Computed values

Compound, Symmetry, System, Method, Remark, Result
melt-quenched amorphous InGaZnO4 (quench rate 3 K/ps), -, "O atom (bonded to 2 In and 1 Ga; 3.20 Å from the defect) at interstitial H (charge -1; as H on metal; nearest metals In at 1.8 Å, Ga at 2.7 Å, Zn at 2.9 Å, Ga at 2.9 Å and In at 2.9 Å)", HSE06 on r2SCAN geometries, such values missed their lab check; a learned potential made the glass; usually not the lowest form at this charge; includes a lasting rearrangement of the glass, ¹⁷O C_Q 5.63 MHz
tetragonal (P42/nmc) HfO2 with Cr on 18.8% of the cation sites and compensating vacancies on 4.69% of the O sites, -, "stress-free, one quasi-random Hf26Cr6O61 cell", r2SCAN+rVV10, "the tetragonal cell is distorted, and is tetragonal only on average", "average dynamical charge of Cr, Born (transverse) 3.29 e; average dynamical charge of Hf, Born (transverse) 5.18 e; average dynamical charge of O, Born (transverse) -2.53 e"
amorphous SiO2 with a surface OH density of 4.1 nm⁻², -, "band of the antisymmetric C-H stretch of CH3 bonded to Si (2 modes per cell) at the reacting site after the step O-H* + SiMe2(NMe2)2 → O-SiMe(NMe2)2* + CH4, 1.5 nm² cell", r2SCAN+rVV10, "not checked against measurements; one small patch, and a learned potential made the glass; the product may have lower forms", "infrared intensity I⊥ (per cell, field perpendicular to the surface plane) 2.0 km/mol"
H at an interstitial site in amorphous Ga-Zn oxide (Ga:Zn = 1:1 at. ratio), -, "162-atom sample no. 2, Fermi level at the conduction band minimum, against ½H2", HISS, a learned potential made the glass; not checked against measurements, "formation energy E_f at the most favorable site for charge -1, with the -1 state restricted to the hydride -0.65 eV"
gaseous aluminium triiodide (AlI3), -, "I atom (bonded to Al; one of 3 alike), isolated molecule", r2SCAN+rVV10, -, I–Al bond length 2.45 Å
amorphous Si3N4 with 4.3 NH2 and 4.3 NH per nm², -, "(cyclopentadienyl)tris(dimethylamido)hafnium adsorbed on a full inhibitor layer of 1,2,4-triazole (bound by triazole + NH2* → C2H2N3* + NH3; 3.4 per nm²), less one molecule per cell,, 1.16 nm² cell, gas at 10 Pa", transition-state theory on ωB97M-V//r2SCAN+rVV10, not checked against measurements; one patch of a glass that a learned potential made; the slab has a lower form; with estimated vibrations, "log10 θ_mol,eq (fractional, non-reactive) at 250 °C -3.5"
amorphous In-Ga-Zn-O (In:Ga:Zn = 5:1:3), -, "O atom (bonded to 1 Ga and 2 Zn at 1.81 to 1.93 Å), defect-free, quenched sample 2", LAK on r2SCAN geometries, such values missed their lab check; a learned potential made the glass, ¹⁷O C_Q 3.14 MHz
an O vacancy near the interface of amorphous HfO2 on amorphous Al2O3, -, "0.5 Å into the amorphous HfO2 from interface 2, at a site bonded to 1 Al + 3 Hf", HSE06, one site in one model; this method missed its lab check, "isotropic part of the 177Hf hyperfine tensor at the atom with the largest spin, charge state +1 210.0 MHz"
bare Ru(0001), -, "reaction [C2H5S]* + HfCp(NMe2)3 → NMe2* + [C2H5S]Hf(C5H5)(NMe2)2 (HfCp(NMe2)3 = (cyclopentadienyl)tris(dimethylamido)hafnium) at a full inhibitor layer of diethyl sulfide (bound by Et2S → C2H5S* + C2H5*; 2.5 per nm²), 1.57 nm² cell, gas at 10 Pa", transition-state theory on optB88-vdW//r2SCAN+rVV10, not checked against measurements; with estimated vibrations, base-10 logarithm of the unimolecular rate constant from the adsorbed state in s⁻¹ at 250 °C -18.7
adsorbed NH3 + adsorbed I → adsorbed NH2 + adsorbed HI on Al-terminated Al3Ta(110), -, -, harmonic transition-state theory on r2SCAN+rVV10//rev-vdW-DF2, the same calculation in rev-vdW-DF2 missed its lab check on barriers, "lg(k_rev/s⁻¹) at 300 °C, site-normalised, unit coverages 9.9"
nitrogen substituting for oxygen in amorphous indium gallium zinc oxide (In:Ga:Zn = 2:1:3), -, "at an O site originally bonded to Zn at 1.98 Å, Zn at 2.08 Å, In at 2.17 Å, In at 2.22 Å, Fermi level at the conduction band minimum, against ½N2 and ½O2", HISS, "a learned potential made the glass; not checked against measurements, and a related check on crystals missed; one site in one model", energy required to form the defect in charge state +1 6.52 eV; energy required to form the defect in charge state -1 3.98 eV
glassy HfSiO4, -, "reaction Hf-O + H2O → Hf-OH + H-O of one molecule with one Hf-O bond, at one 2.1 Å bond picked for a low transition state, with the attacked Hf bonded to 5 O, and the leaving O to 3 Hf at angles of 97° and 108° to the bond, before the molecule comes", r2SCAN+rVV10, a learned potential made the glass, q_Bader(attacked Hf) 2.61 e; QTAIM charge of the leaving O atom -1.28 e
bare Mo(110), -, "reaction SiMe2(nBu)(NMe2) → C8H20NSi* + H* (by C-H scission; SiMe2(nBu)(NMe2) = butyl(dimethylamino)dimethylsilane), 1.12 nm² cell", r2SCAN+rVV10, not checked against measurements, "reaction energy from the separated reactants to the adsorbed products, with the surface annealed -2.62 eV"
the gas-phase dissociation CH2=C=O⁺ → CO + CH2⁺, -, parent molecule: ketene, ωB97M-V//ωB97X-D3(BJ), not checked against measurements, reaction energy for dissociation at 0 K 4.14 eV
β-Ga2O3 (C2/m) with Ce on 4.17% of the Ga sites (1.6×10²¹ cm⁻³), -, "periodic array of neutral dopants, site beside 6 O, at the undoped r2SCAN lattice, site symmetry m, no spin-orbit coupling", LAK on r2SCAN geometries, "not checked against measurements; dopant states pin the Fermi level, so the carrier count is an estimate", projection of the CBM state onto Ce 1.2 %; CBM exchange splitting ΔEex (minority − majority) 0.007 eV
BaNi2Al9, P6/mmm, r2SCAN structure, LAK + Boltzmann transport with a constant mean free path, the same calculation in r2SCAN missed its lab check; a component's sign depends on the scattering that is assumed, "initial slope dρ_H/dB of the ordinary Hall resistivity for B ∥ a at 295 K (negative if electron-like) -1.03 ×10⁻¹⁰ m³/C; ordinary weak-field Hall coefficient at 295 K with the field along the c axis (negative for electron-like carriers) 2.71 ×10⁻¹⁰ m³/C; ordinary Hall effect (OHE) coefficient averaged over orientations at 295 K (weak field, negative for electrons) 0.214 ×10⁻¹⁰ m³/C"